When YRe2SiC (Cmcm) (+1.5% uniaxial strain along [100]) is calculated with DFT-PBEsol, the maximum distance from C to its first-shell neighbors is 1.929 Å and the average transverse strain is -0.454 %.

We ran DFT-PBEsol on Co4YSrC4 (F222, orthorhombic) (-2% isotropic strain within the (001) plane) and found that its maximum distance from C to its first-shell neighbors is 1.959 Å and its out-of-plane strain ε_⊥ for the (001) orientation is 2.164 %.

When CSi7 (Amm2, orthorhombic) (+0.5% uniaxial strain parallel to [010]) is calculated with DFT-PBEsol, the maximum distance from C to its first-shell neighbors is 2.113 Å and the average transverse strain is -0.137 %.

When SnSi5C2Ge4 (Cm) (+0.8% uniaxial strain along [100]) is calculated with DFT-PBE, the maximum distance from C to its first-shell neighbors is 2.262 Å and the average transverse strain is -0.209 %.

We ran DFT-PBE on Si2CGe (Pmn21, orthorhombic) (-0.75% isotropic strain within the (001) plane) and found that its maximum distance from C to its first-shell neighbors is 2.001 Å and its out-of-plane strain ε_⊥ for the (001) orientation is 0.572 %.

We ran DFT (r2SCAN) on novgorodovaite (CaCH2O3Cl) (+2% isotropic strain within the (001) plane) and found that its maximum distance from C to its first-shell neighbors is 1.263 Å and its out-of-plane strain ε_⊥ for the (001) orientation is -1.379 %.

When Ta2NbHf2C5 (Imm2, orthorhombic) is calculated with DFT-PBE, the maximum distance from C to its first-shell neighbors is 2.326 Å.

We ran DFT (r2SCAN) on Hf4ZrCN4 (Imm2) (-0.8% biaxial strain in the (001) plane) and found that its maximum distance from C to its first-shell neighbors is 2.292 Å and its out-of-plane strain ε_⊥ for the (001) orientation is 0.508 %.